r2SCAN molecular dynamics run on clean Si(100)-p(2×2) (buckled dimers) + 3.4 HF/nm², recoil ejection of H from the surface, kick along the outward normal to the H atom, which has 1 H-Si bond to the surface and lies 0.08 Å below the highest atom, 1.18 nm² cell at 0 K, one trajectory after a recoil of 3.698 eV finished: F_restoring on H at t = 2.14 fs = 2.96 eV/Å, F_restoring on H at t = 4.97 fs = 2.45 eV/Å, F_restoring on H at t = 9.25 fs = 0.78 eV/Å, F_restoring on H at t = 15.4 fs = 0.31 eV/Å